crystal	symmetry	method	result
TcLiNaF₆	P3̄1c	r²SCAN	saturation magnetization 0.31 T
Ni₂Ca₂Sr	C2/c	r²SCAN	saturation magnetization 0.052 T; electron spin polarisation at εF -13 %
Al₉Rh₈Ti₁₃	R3m	r²SCAN	saturation magnetization 0.010 T; electron spin polarisation at εF 5 %
MnCu₂TeO₆	R3	r²SCAN+U	saturation magnetization 0.32 T; electron spin polarisation at εF 100 %
CsNiPO4·6H2O	F-43m	r²SCAN+U	saturation magnetization 0.093 T
Cr₁₂Ga₂Zn₃S₂₄	I4̄m2	r²SCAN	saturation magnetization 0.19 T
Na2PuCdSb2	Pmc21	r²SCAN+rVV10	saturation magnetization 0.42 T; electron spin polarisation at εF 78 %
Ni₅CuBr₁₂	C2/m	r²SCAN+U+rVV10	saturation magnetization 0.027 T
Fe₃MnP₂	Pm	r²SCAN	saturation magnetization 1.39 T; electron spin polarisation at εF -1 %
Al₄Ni₁₅Ti	P4/mmm	r²SCAN	saturation magnetization 0.18 T; electron spin polarisation at εF -69 %
In₃La₉C₂	P3̄m1	r²SCAN	saturation magnetization 0.035 T; electron spin polarisation at εF 7 %
Pu₃AcK₄O₁₂	I4/mmm	r²SCAN	saturation magnetization 0.18 T
NpLi₇S₆	R3	r²SCAN	saturation magnetization 0.090 T
Co₃U₃Sb₄	I4̄3d	r²SCAN	saturation magnetization 0.17 T; electron spin polarisation at εF 100 %
TiNb2Te4	C2/m	r²SCAN	saturation magnetization 0.088 T; electron spin polarisation at εF 42 %
ordered Sr₃.₅Ca₀.₅RhO₆	R32	r²SCAN	saturation magnetization 0.073 T
RbCdFe2Cl8	C2/m	r²SCAN+U+rVV10	saturation magnetization 0.31 T; electron spin polarisation at εF -100 %
Pd₂CuO₅	C2/c	r²SCAN+U	saturation magnetization 0.14 T
USrF₆	Fm3̄m	r²SCAN+U	saturation magnetization 0.12 T
PuNaK₂F₆	P2₁/c	r²SCAN	saturation magnetization 0.34 T
Co₅Fe₅Mo₂Y	P1̄	r²SCAN	saturation magnetization 1.35 T; electron spin polarisation at εF -22 %
CoMgSc₄	F4̄3m	r²SCAN	saturation magnetization 0.089 T; electron spin polarisation at εF 15 %
CoSc₂Si₂	C2/m	r²SCAN	saturation magnetization 0.015 T; electron spin polarisation at εF -28 %
AgSc₂C	R3̄m	r²SCAN	saturation magnetization 0.17 T; electron spin polarisation at εF 48 %